Calculated properties

Formula & Case & Method & Closest cobalt–oxygen distance, charge state -2 [Å] & Closest cobalt–oxygen distance, charge state -3 [Å] \\
\hline
cubic O$_{3}$Sc$_{2}$ & cobalt interstitial defect & DD-RSH-CAM & 1.87 & 1.78 \\